r2SCAN meta-GGA run on Cr2V3 (I4/mmm) finished: net moment = 0.18 μB/atom
HSE06 hybrid DFT run on GeSeS (I2_12_12_1) finished: calculated least direct gap = 2.99 eV, calculated band gap with spin-orbit coupling = 2.84 eV
r2SCAN meta-GGA run on AgAu8 (I4/mmm), (411) surface finished: work function = 5.07 eV
r2SCAN meta-GGA run on In6Ba4O13 (Iba2), (001) surface (remark: perhaps lowered by a distortion) finished: surface energy = 1.06 J/m2
r2SCAN meta-GGA run on sulvanite-type Cu3TaSe4 (P-43m), (110) surface finished: surface energy = 0.60 J/m2
r2SCAN meta-GGA run on α-titanium, (10-12) surface finished: surface energy = 2.18 J/m2; vs lab value: Ti (P63/mmc): mean surface energy = 1.7 J/m²
r2SCAN meta-GGA run on Al3AuMg3Ge2 (P-62m) finished: volume = 17.9 Å³/atom
DFT (PBEsol) run on BiSc2Te (Pbcm), (100) surface finished: surface energy = 0.84 J/m2